DFT results

## transition state of the gas-phase abstraction Ru(CH3)Cp(CO)2 + O → Ru(CH2)Cp(CO)2 + OH, on the triplet potential energy surface, elementary step 1 of 2
ωB97X-D3(BJ) results
imaginary-mode wavenumber (magnitude): 629 cm-1
Hirshfeld charge of the first reactant fragment: 0.15 e
net spin population (α − β) on the first reactant moiety: 0.47

## transition state of the gas-phase silylation Co(acac)2 + SiH2Cl2 → Co(SiHCl2)(acac) + Hacac, quartet path; Hacac: acetylacetone (enol), acac: acetylacetonate
ωB97X-D3(BJ) results
imaginary-mode wavenumber (magnitude): 1260 cm-1
length of the extra cobalt-hydrogen bond connecting the two reaction partners: 1.81 Å
Mayer bond order (MBO) of the additional Co–H bond linking the reactants: 0.20
Hirshfeld charge of the first reactant fragment: 0.09 e
net spin population (α − β) on the first reactant moiety: 2.90

## transition state for the gas-phase protolysis reaction W(CH3)6 + HBr → W(CH3)5Br + CH4, singlet pathway
ωB97X-D3(BJ) results
imaginary-mode wavenumber (magnitude): 178 cm-1
Hirshfeld charge of the first reactant fragment: -0.05 e

## the transition state of the gas-phase oxidative addition MoI4 + N2H4 → Mo(NH2)2I4, triplet path, step 1 of 2
ωB97X-D3(BJ) results
imaginary-mode wavenumber (magnitude): 142 cm-1
Hirshfeld charge of the first reactant fragment: -0.29 e
net spin population (α − β) on the first reactant moiety: 1.93

## transition state for the gas-phase protolysis reaction RhF6 + CH3SH → Rh(CH3S)F5 + HF, quartet path, step 2 of 2
ωB97X-D3(BJ) results
imaginary-mode wavenumber (magnitude): 163 cm-1
length of the extra fluorine-hydrogen bond connecting the two reaction partners: 1.50 Å
Mayer bond order (MBO) of the additional F–H bond linking the reactants: 0.16
length of the extra fluorine-sulfur bond connecting the two reaction partners: 2.20 Å
Mayer bond order (MBO) of the additional F–S bond linking the reactants: 0.29
Hirshfeld charge of the first reactant fragment: -0.66 e

## transition state of the gas-phase abstraction Ni(tmeda)Cl2 + OH → Ni(CH3N(CH2)CH2CH2N(CH3)CH3)Cl2 + H2O, doublet path; tmeda: tetramethylethylenediamine
ωB97X-V results
remark: spin-contaminated
imaginary-mode wavenumber (magnitude): 1303 cm-1
length of the extra nickel-oxygen bond connecting the two reaction partners: 1.86 Å
Mayer bond order (MBO) of the additional Ni–O bond linking the reactants: 0.72
Hirshfeld charge of the first reactant fragment: 0.14 e
net spin population (α − β) on the first reactant moiety: 0.81

## transition state for the gas-phase protolysis reaction SiH3N(CH3)2 + PH3 → PH2SiH3 + HN(CH3)2, singlet pathway
ωB97X-D3(BJ) results
imaginary-mode wavenumber (magnitude): 280 cm-1
Hirshfeld charge of the first reactant fragment: 0.34 e

## activated complex through which BHBr2 and SiH4 exchange ligands in the gas phase to form BH2Br and SiH3Br, singlet pathway
ωB97X-D3(BJ) results
imaginary-mode wavenumber (magnitude): 301 cm-1
length of the extra boron-silicon bond connecting the two reaction partners: 2.44 Å
Mayer bond order (MBO) of the additional B–Si bond linking the reactants: 0.22
Hirshfeld charge of the first reactant fragment: -0.12 e

## transition state for the insertion reaction MoOCl3 + SiF2 → MoO(SiClF2)Cl2 in the gas phase, 2S+1 = 2, step 2 of a 2-step path
ωB97X-D3(BJ) results
imaginary-mode wavenumber (magnitude): 103 cm-1
Hirshfeld charge of the first reactant fragment: -0.06 e
net spin population (α − β) on the first reactant moiety: 0.98

## third transition state in the aqueous cleavage of the Ga-O bond of Ga(OH)2(H2O)-OSi(OH)3 (a cluster model of a silicate of Ga) by HF with H3O⁺, 3 further explicit waters, etchant at 1 mol/L, its parts already together, a path on which the metal first binds the new group; at this point: Ga-O breaks
B3LYP-D4/C-PCM results
abs(ν_imag): 64 cm-1

## activated complex of the gas-phase reaction in which SiHCl3 silylates RuOF4 to yield RuO(SiCl3)F3 and HF, singlet pathway
ωB97X-D3(BJ) results
imaginary-mode wavenumber (magnitude): 1275 cm-1
length of the extra ruthenium-hydrogen bond connecting the two reaction partners: 1.73 Å
Mayer bond order (MBO) of the additional Ru–H bond linking the reactants: 0.31
Hirshfeld charge of the first reactant fragment: -0.25 e

## transition state for the gas-phase protolysis reaction SiH3N(CH3)2 + (CH3)3CNH2 → SiH3NHC(CH3)3 + HN(CH3)2, singlet pathway
ωB97X-D3(BJ) results
imaginary-mode wavenumber (magnitude): 1314 cm-1
Hirshfeld charge of the first reactant fragment: -0.01 e